Simulation summary

1. BaSb2O6 (P-31m): r2SCAN thermal-expansion term (dE_g/dT)_TE at room temperature -0.12 meV/K, zero-point lattice expansion (ZPLE) contribution to the band gap ZPR -49 meV, thermal expansion (TE) correction to the static-lattice bandgap at room temperature -68 meV
2. S1 Se3 Zn4 (P-43m): r2SCAN (∂Eg/∂T)_V at room temperature -0.34 meV/K, fixed-lattice el-ph contribution to ΔEg(ZPR) -70 meV, fixed-lattice el-ph ΔEg(300 K) including ZPR -141 meV
3. MgHgSeS (R3m): r2SCAN (∂Eg/∂T)_V at room temperature -0.11 meV/K, fixed-lattice el-ph contribution to ΔEg(ZPR) -65 meV, fixed-lattice el-ph ΔEg(300 K) including ZPR -77 meV
4. Ir1 O6 Sr3 Y1 (R-3c): r2SCAN (∂Eg/∂T)_V at room temperature -0.97 meV/K, fixed-lattice el-ph contribution to ΔEg(ZPR) -547 meV, fixed-lattice el-ph ΔEg(300 K) including ZPR -692 meV
5. Cd8 Se1 Te7 (F-43m): r2SCAN bandgap temperature coefficient dE_g/dT at room temperature -0.29 meV/K, zero-point motion correction to the bandgap -46 meV, band gap renormalization at room temperature -114 meV, thermal shift of the energy gap on going from 0 to 300 K -68 meV, ⟨ε∞⟩ 7.40
6. Mg2SeS (R-3m): r2SCAN bandgap temperature coefficient dE_g/dT at room temperature -0.48 meV/K, zero-point motion correction to the bandgap -177 meV, band gap renormalization at room temperature -259 meV, thermal shift of the energy gap on going from 0 to 300 K -82 meV, ⟨ε∞⟩ 5.30
7. Cd4 S1 Te3 (Pmm2): r2SCAN bandgap temperature coefficient dE_g/dT at room temperature -0.32 meV/K, zero-point motion correction to the bandgap -50 meV, band gap renormalization at room temperature -123 meV, thermal shift of the energy gap on going from 0 to 300 K -73 meV, ⟨ε∞⟩ 7.10
8. In1 S1 (Pnnm): r2SCAN (∂Eg/∂T)_V at room temperature -0.59 meV/K, fixed-lattice el-ph contribution to ΔEg(ZPR) -95 meV, fixed-lattice el-ph ΔEg(300 K) including ZPR -225 meV